DFT results

compound; space group; functional; effective mass of electrons [m0]; observed
MgBeH4; I41/amd; DFT (r2SCAN); 0.45; -
lanthanum(III) sulfide; Pnma; r²SCAN+rVV10; 0.50; -
boron monosulfide; P-3m1; r²SCAN+rVV10; 0.46; -
LiPaVO5; C2/c; DFT (r2SCAN); 2.90; -
NiAs-type barium monoxide; -; DFT (r2SCAN); 0.58; BaO (phase not stated): electron mass = 0.59 m_e (600 K, Hall mobility)
C3H5N9O3; P21; r²SCAN+rVV10; 9.10; -
NaB12CP; Ima2; DFT (r2SCAN); 0.49; -
sodium hexabromoplatinate; R-3; r²SCAN+rVV10; 1.80; -